TiS2 (P63/mmc), (0001) surface, ending in S over Ti / r²SCAN+rVV10 / outward shift δz of outer S atoms with respect to mid-slab: 0.01 Å